Simulation summary

| Crystal | Case | Functional | Remark | Interstitial segregation energy from bulk TaN at the lowest-energy segregation site (negative if exothermic) [eV] |
|---|---|---|---|---|
| interstitial Cu at the Σ7 (21-30) twin boundary in WC-type TaN | 1 solute atom per 0.90 nm² | RPBE | not checked against measurements; it's nearly two separate defects in one place | -5.84 |